Mg2Ni2In3 (C2/m) by r2SCAN → mean Bader charge (Mg) 1.53 e, mean Bader charge (Ni) -1.17 e, mean Bader charge (In) -0.24 e
cubic Ti$_3$PtN (titanium platinum nitride) (Pm$\bar{3}$m) by r2SCAN → mean Bader charge (Ti) 1.53 e, mean Bader charge (Pt) -2.62 e, mean Bader charge (N) -1.98 e
orthorhombic Zr-Nb-Rh compound Zr$_6$NbRh$_5$ (Immm) by r2SCAN → mean Bader charge (Zr) 1.43 e, mean Bader charge (Nb) -0.53 e, mean Bader charge (Rh) -1.61 e
triclinic Mn$_7$Sn(PO$_4$)$_{12}$ (P1) by r2SCAN+U → mean Bader charge (Mn) 2.17 e, mean Bader charge (Sn) 2.77 e, mean Bader charge (P) 3.90 e, mean Bader charge (O) -1.35 e
monoclinic Rb$_3$PuF$_6$ (rubidium plutonium fluoride) (C2) by r2SCAN+U → mean Bader charge (Rb) 0.91 e, mean Bader charge (Pu) 2.27 e, mean Bader charge (F) -0.83 e
monoclinic Sr-In-Sn compound Sr$_3$In$_3$Sn (C2/m) by r2SCAN → mean Bader charge (Sr) 1.32 e, mean Bader charge (In) -1.01 e, mean Bader charge (Sn) -0.96 e
monoclinic LaYCr$_2$C$_3$ (lanthanum yttrium chromium carbide) (Cm) by r2SCAN → mean Bader charge (La) 1.47 e, mean Bader charge (Y) 1.72 e, mean Bader charge (Cr) 1.00 e, mean Bader charge (C) -1.73 e
Ba7Pd4Au (Cm) by r2SCAN → mean Bader charge (Ba) 1.09 e, mean Bader charge (Pd) -1.56 e, mean Bader charge (Au) -1.40 e
Gd2SiO4Te (Pbcm) by r2SCAN → mean Bader charge (Gd) 2.10 e, mean Bader charge (Si) 3.29 e, mean Bader charge (O) -1.59 e, mean Bader charge (Te) -1.15 e
monoclinic NaTiVCl$_6$ (sodium titanium vanadium chloride) (C2/c) by r2SCAN+U → mean Bader charge (Na) 0.90 e, mean Bader charge (Ti) 1.93 e, mean Bader charge (V) 1.47 e, mean Bader charge (Cl) -0.72 e
tetragonal BaPd$_2$InSi (barium palladium indium silicide) (P4/nmm) by r2SCAN → mean Bader charge (Ba) 1.27 e, mean Bader charge (Pd) -0.82 e, mean Bader charge (In) 0.16 e, mean Bader charge (Si) 0.21 e
tetragonal Hf-Ni-Al compound HfNi$_9$Al$_2$ (P4/mmm) by r2SCAN → mean Bader charge (Hf) 1.58 e, mean Bader charge (Ni) -0.62 e, mean Bader charge (Al) 2.00 e
Sc6Ni7Al16 (Fm-3m) by r2SCAN → mean Bader charge (Sc) 1.36 e, mean Bader charge (Ni) -3.16 e, mean Bader charge (Al) 0.88 e
cubic V$_4$SiTe$_4$S$_4$ (F$\bar{4}$3m) by r2SCAN → mean Bader charge (V) 1.36 e, mean Bader charge (Si) 0.90 e, mean Bader charge (Te) -0.61 e, mean Bader charge (S) -0.97 e
AsBr₄Ra₄ (C2/m, #12) by r2SCAN+rVV10 → mean Bader charge (Ra) 1.39 e, mean Bader charge (As) -2.03 e, mean Bader charge (Br) -0.88 e
tetragonal La-Ga compound La$_3$Ga$_2$ (P4/mbm) by r2SCAN → mean Bader charge (La) 0.97 e, mean Bader charge (Ga) -1.45 e
triclinic C$_{16}$H$_{15}$N$_3$O$_2$S (P$\bar{1}$) by r2SCAN+rVV10 → mean Bader charge (C) 0.03 e, mean Bader charge (H) 0.07 e, mean Bader charge (O) -1.38 e, mean Bader charge (N) -0.52 e, mean Bader charge (S) 2.71 e
tetragonal La$_2$Rh$_4$Sn$_3$As (lanthanum rhodium tin arsenide) (P$\bar{4}$m2) by r2SCAN → mean Bader charge (La) 1.61 e, mean Bader charge (Rh) -0.88 e, mean Bader charge (Sn) 0.24 e, mean Bader charge (As) -0.41 e
monoclinic Ho(OH)$_2$Cl (P2$_1$/m) by r2SCAN+rVV10 → mean Bader charge (Ho) 2.25 e, mean Bader charge (O) -1.33 e, mean Bader charge (H) 0.59 e, mean Bader charge (Cl) -0.77 e
NaVSe2F2 (P21) by r2SCAN → mean Bader charge (Na) 0.90 e, mean Bader charge (V) 1.79 e, mean Bader charge (Se) -0.60 e, mean Bader charge (F) -0.74 e
tetragonal ScPd$_2$Si$_2$ (scandium palladium silicide) (P4/nmm) by r2SCAN → mean Bader charge (Sc) 1.65 e, mean Bader charge (Pd) -1.20 e, mean Bader charge (Si) 0.38 e
hexagonal ScZrP (scandium zirconium phosphide) (P$\bar{6}$2m) by r2SCAN → mean Bader charge (Sc) 1.32 e, mean Bader charge (Zr) 0.80 e, mean Bader charge (P) -2.12 e
monoclinic IBr$_3$Cl$_2$ (C2/c) by r2SCAN+rVV10 → mean Bader charge (I) 0.48 e, mean Bader charge (Br) 0.03 e, mean Bader charge (Cl) -0.29 e
Pd8Bi2Se (C2/m) by r2SCAN → mean Bader charge (Pd) -0.14 e, mean Bader charge (Bi) 0.60 e, mean Bader charge (Se) -0.08 e
orthorhombic MnSnOCl$_2$ (Cmcm) by r2SCAN+U+rVV10 → mean Bader charge (Mn) 1.47 e, mean Bader charge (Sn) 1.32 e, mean Bader charge (O) -1.34 e, mean Bader charge (Cl) -0.72 e
tetragonal ordered ScGa$_{4.5}$Al$_{0.5}$ (P4/mmm) by r2SCAN → mean Bader charge (Sc) 1.42 e, mean Bader charge (Ga) -0.40 e, mean Bader charge (Al) 0.74 e
LaTiO2N (Imma) by r2SCAN → mean Bader charge (La) 2.06 e, mean Bader charge (Ti) 2.22 e, mean Bader charge (O) -1.33 e, mean Bader charge (N) -1.62 e
monoclinic CsRu(SO$_4$)$_2$ (C2/m) by r2SCAN → mean Bader charge (Cs) 0.93 e, mean Bader charge (Ru) 1.73 e, mean Bader charge (S) 4.06 e, mean Bader charge (O) -1.35 e
monoclinic LaH(CN$_2$) (P2$_1$/m) by r2SCAN → mean Bader charge (La) 2.08 e, mean Bader charge (C) 1.74 e, mean Bader charge (N) -1.61 e, mean Bader charge (H) -0.60 e
MgPdAg14 (Amm2) by r2SCAN → mean Bader charge (Mg) 1.57 e, mean Bader charge (Pd) -0.52 e, mean Bader charge (Ag) -0.07 e
BaSr2CuF8 (P-1) by r2SCAN+U → mean Bader charge (Ba) 1.71 e, mean Bader charge (Sr) 1.72 e, mean Bader charge (Cu) 1.40 e, mean Bader charge (F) -0.82 e
trigonal BiAlIrO$_6$ (bismuth aluminum iridium oxide) (P$\bar{3}$1c) by r2SCAN → mean Bader charge (Bi) 2.14 e, mean Bader charge (Al) 2.59 e, mean Bader charge (Ir) 2.25 e, mean Bader charge (O) -1.16 e